Q: What does r²SCAN+rVV10 give for the band of the antisymmetric deformation of SnH3 bonded to Si (2 modes per cell) at the reacting site after the step SnH4(g) → SnH3* + H* (at two bonded surface atoms (bare Si and bare Si)) on otherwise H-covered Si(110) (1.3 nm² cell) (remark: not checked against measurements; the product may have lower forms)?
A: The IR intensity per cell with the field normal to the surface is 3.0 km/mol.

Task: estimate the rev-vdW-DF2 result for the band of the C-C stretch of CH3 bonded to C (mixed with the O-C stretch of CH2 bonded to C and O; the higher in wavenumber of 2 such; one mode per cell) at the reacting site after the step O-H* + Si(OEt)4 → O-Si(OEt)3* + EtOH on InGaZnO4 (amorphous, surface OH: 6.9 nm⁻²) (1.2 nm² per periodic cell) (remark: not checked against measurements; one small patch, and a learned potential made the glass; the product may have lower forms).
Answer: IR intensity per cell with the field normal to the surface 1.4 km/mol

Q: What does rev-vdW-DF2 give for the band of the antisymmetric Si-O stretch of O bonded to two Si (one mode per cell) at the reacting site after the step O-H* + Si(nPr)(OMe)3 → O-Si(OMe)3* + C3H8 on α-cristobalite SiO2(101) with 4.9 single silanols per nm² (1.6 nm² cell) (remark: not checked against measurements; the product may have lower forms)?
A: The IR intensity per cell with the field normal to the surface is 220 km/mol.

Q: What does r²SCAN+rVV10 give for the band of the antisymmetric deformation of CH3 bonded to N (the higher in wavenumber of 2 such; 2 modes per cell) at the reacting site before the step NMe2* → NMe* + CH3* (earlier: NMe2 is adsorbed alone) on clean Mo(110) (1.1 nm² per periodic cell) (remark: not checked against measurements)?
A: The IR intensity per cell with the field normal to the surface is 8.6 km/mol.

Q: What does DFT (PBEsol) give for the band of the wag of CH2 bonded to C and two Ru (mixed with the rock of CH3 bonded to C; one mode per cell) at the reacting site after the step ZnEt2 → ZnEt* + Et* on Ru(0001), with a quarter layer of O in hcp hollows (2×2) (1.0 nm² per periodic cell) (remark: not checked against measurements; the product may have lower forms)?
A: The IR intensity per cell with the field normal to the surface is 0.2 km/mol.

Task: estimate the r²SCAN+rVV10 result for the band of the Ge-H stretch of GeH bonded to three Ge (5 modes per cell) at the reacting site before the step Ge-H* + SiMe3(NMe2) → Ge-SiMe3* + HNMe2 on H-terminated Ge(111) (one H per surface Ge atom) (1.2 nm² per periodic cell) (remark: not checked against measurements).
Answer: IR intensity per cell with the field normal to the surface 130 km/mol

Q: What does rev-vdW-DF2 give for the band of the bend of CH bonded to two C and Pt (mixed with the C-C stretch of CH bonded to two C and Pt; the highest in wavenumber of 4 such; one mode per cell) at the reacting site after the step Pt(MeCp)Me3 → C9H15Pt* + H* (Pt(MeCp)Me3 dissociates at a C-H bond of the ring's methyl) on clean Ir(111) (1.0 nm² per periodic cell) (remark: not checked against measurements; the product may have lower forms)?
A: The IR intensity per cell with the field normal to the surface is 0.0 km/mol.

Q: What does r²SCAN+rVV10 give for the band of the Si-O stretch of O bonded to three Al and Si (mixed with the symmetric Al-O stretch of O bonded to three Al and Si; one mode per cell) at the reacting site after the step SiMe3Cl → SiMe3* + Cl* on bare α-Al2O3(0001) slab (1.4 nm² per periodic cell) (remark: not checked against measurements; other bonds also changed, which the equation doesn't show; the product may have lower forms)?
A: The IR intensity per cell with the field normal to the surface is 110 km/mol.

Q: What does DFT (PBEsol) give for the band of the torsion of OH bonded to Hf (mixed with the motion of the slab's own bonds; one mode per cell) at the reacting site before the step O-H* + RuCp2 → O-Ru(C5H5)* + CpH on hydroxylated monoclinic HfO2(-111) with terminal and bridging OH densities of 2.3 and 2.3 nm⁻² respectively (1.3 nm² per periodic cell) (remark: not checked against measurements; less sure, as it couples to atoms that were held; rough, from few k-points)?
A: The integrated IR absorption intensity per cell, summed over both in-plane polarisations is 88 km/mol.

Q: What does DFT (PBEsol) give for the band of the scissor of NH2 bonded to Hf (2 modes per cell) at the reacting site after the step N-H* + N-Hf(NH2)3* → (N)2Hf(NH2)2* + NH3 (earlier: HfCl4 binds at N-H and loses Cl as HCl, then NH3 replaces the grafted group's Cl with NH2, releasing HCl (three times)) on AlN(10-10), with one NH2 on each top Al and one H on each top N (0.9 nm² cell) (remark: not checked against measurements; the product may have lower forms)?
A: The IR intensity per cell with the field normal to the surface is 33 km/mol.

Q: What does rev-vdW-DF2 give for the band of the symmetric N-H stretch of weakly hydrogen-bonded NH2 bonded to Hf and Si (mixed with the symmetric N-H stretch of weakly hydrogen-bonded NH2 bonded to Si; one mode per cell) at the reacting site after the step N-H* + HfCl4 → N-HfCl3* + HCl on amorphous Si3N4 with 4.3 NH2 and 4.3 NH per nm² (1.2 nm² cell) (remark: not checked against measurements; one small patch, and a learned potential made the glass; the product may have lower forms)?
A: The IR intensity per cell with the field normal to the surface is 1.1 km/mol.

Task: estimate the DFT (PBEsol) result for the band of the C-O stretch of O bonded to C and two W (one mode per cell) at the reacting site after the step Ru(dmbd)(CO)3 → Ru(dmbd)(CO)2* + CO* (dmbd = 2,3-dimethylbutadiene) on clean W(110) (1.1 nm² per periodic cell) (remark: not checked against measurements; the product may have lower forms).
Answer: IR intensity per cell with the field normal to the surface 3.4 km/mol

Task: estimate the r²SCAN+rVV10 result for the band of the C-C stretch of CH bonded to two C and Ru (the lower in wavenumber of 2 such; one mode per cell) at the reacting site after the step RuCp2 → Ru(C5H5)* + C5H5* on bare Cu(111) (0.9 nm² cell) (remark: not checked against measurements; the product may have lower forms).
Answer: IR intensity per cell with the field normal to the surface 9.3 km/mol

Task: estimate the rev-vdW-DF2 result for the band of the bend of OH bonded to Si (3 modes per cell) at the reacting site before the step O-H* + SiMe3(NMe2) → O-SiMe3* + HNMe2 on 4H-SiC(0001) passivated with one OH group per surface silicon (1.0 nm² per periodic cell) (remark: not checked against measurements; an idealized termination).
Answer: IR intensity per cell with the field normal to the surface 86 km/mol